Calculations on an O atom (bonded to 2 In and 1 Zn; 2.51 Å from the defect) at an O vacancy holding two H (charge +2; as one H on metal and a hydroxyl; the missing O was bonded to 2 In and 1 Zn; nearest metals In at 2.1 Å, Zn at 2.1 Å, In at 2.2 Å, Ga at 2.9 Å and Zn at 3.4 Å) in amorphous phase of InGaZnO<sub>4</sub> (3 K/ps quench) with HSE06 on r²SCAN geometries (remark: such values missed their lab check; a learned potential made the glass; the sign means little, as η is near 1) yield an oxygen-17 quadrupolar coupling C_Q of -5.63 MHz.

Calculations on an O atom (bonded to 2 In and 2 Zn; 3.08 Å from the defect) at an O vacancy holding one H (charge +1; as H on metal; the missing O was bonded to 1 In and 2 Zn; nearest metals Zn at 1.8 Å, Zn at 1.9 Å, In at 2.8 Å, Zn at 2.8 Å and Zn at 3.3 Å) in amorphous In-Ga-Zn oxide (In:Ga:Zn = 1:1:2) with r2SCAN meta-GGA (remark: such values missed their lab check; a learned potential made the glass; the sign means little, as η is near 1) yield an oxygen-17 quadrupolar coupling C_Q of 2.14 MHz and an EFG asymmetry parameter η of 0.99.

Calculations on an O atom (bonded to 1 Ga and 2 Zn; 3.32 Å from the defect) at interstitial H (charge -1; as a hydroxyl; nearest metals Zn at 2.4 Å, Zn at 2.5 Å, Zn at 2.8 Å, In at 2.9 Å and Ga at 2.9 Å) in amorphous In-Ga-Zn-O (In:Ga:Zn = 1:3:2) with HSE06 on r²SCAN geometries (remark: such values missed their lab check; a learned potential made the glass; metals trap two of the electrons, and in HSE06 such forms are almost never as stable as charge +1) yield an oxygen-17 quadrupolar coupling C_Q of 3.79 MHz.

With HSE06 on r²SCAN geometries, we obtain for an O atom (bonded to 1 In and 2 Ga; 2.96 Å from the defect) at an O vacancy holding one H (charge -1; as H on metal; the missing O was bonded to 1 In, 1 Ga and 1 Zn; nearest metals Ga at 1.9 Å, Zn at 1.9 Å, In at 2.2 Å, In at 3.5 Å and Ga at 3.5 Å) in amorphous In-Ga-Zn-O (In:Ga:Zn = 2:1:2) (remark: such values missed their lab check; a learned potential made the glass; it may ionize in a larger cell; metals trap two of the electrons, and in HSE06 such forms are almost never as stable as charge +1) an oxygen-17 quadrupolar coupling C_Q of -3.50 MHz.

With r2SCAN meta-GGA, we obtain for an O atom (bonded to 3 Ga; 3.08 Å from the defect) at an O vacancy holding one H (charge -1; as H on metal; the missing O was bonded to 3 Ga; nearest metals Ga at 1.8 Å, Ga at 1.9 Å, Ga at 2.4 Å, Ga at 3.3 Å and Ga at 3.6 Å) in amorphous Ga2O3 (remark: such values missed their lab check; a learned potential made the glass; metals trap two of the electrons, and in HSE06 such forms are almost never as stable as charge +1) an oxygen-17 quadrupolar coupling C_Q of 6.15 MHz and an EFG asymmetry parameter η of 0.24.

With HSE06 on r²SCAN geometries, we obtain for an O atom (bonded to 3 Ga; 2.85 Å from the defect) at an O vacancy (charge +2; the missing O was bonded to 2 In and 2 Ga; nearest metals In at 2.1 Å, Ga at 2.4 Å, Ga at 2.5 Å, In at 2.5 Å and Ga at 3.6 Å) in amorphous In-Ga-O with In:Ga = 1:2 (remark: such values missed their lab check; a learned potential made the glass) an oxygen-17 quadrupolar coupling C_Q of 6.28 MHz.

Calculations on an O atom (bonded to 1 In and 2 Ga at 1.81 to 2.16 Å) in amorphous In-Ga-Zn oxide (In:Ga:Zn = 3:2:1) (defect-free, quenched sample 1) with LAK on r²SCAN geometries (remark: such values missed their lab check; a learned potential made the glass; the sign means little, as η is near 1) yield an oxygen-17 quadrupolar coupling C_Q of -3.85 MHz.

Calculations on an O atom (bonded to 2 Ga and 2 Zn; 3.66 Å from the defect) at interstitial H (charge -1; as a hydroxyl; nearest metals Ga at 2.5 Å, Ga at 2.6 Å, Ga at 2.6 Å, In at 2.7 Å and Ga at 3.4 Å) in amorphous In-Ga-Zn-O (In:Ga:Zn = 1:2:1) with LAK on r²SCAN geometries (remark: such values missed their lab check; a learned potential made the glass; metals trap two of the electrons, and in HSE06 such forms are almost never as stable as charge +1; includes a lasting rearrangement of the glass) yield an oxygen-17 quadrupolar coupling C_Q of -2.43 MHz.